Simulation summary

compound  system  method  remark  shortest bond length Hf-O [Å]  longest bond length Hf-O [Å]  bond length Hf-O (to the adsorbate) [Å]
clean monoclinic HfO2(001) slab  surface Hf atom (bonded to 6 O, and to O of the adsorbate; 1.1 Å below the adsorbate-free surface's top heavy atom) beside reacted acetylacetone (enol) (split into C5H7O2 (on Hf) and H (on O)), coverage 0.95 × 10¹⁴ cm⁻²  r2SCAN+rVV10  the surface is metastable, as it has a lower form; other products may be lower  2.01  2.61  2.33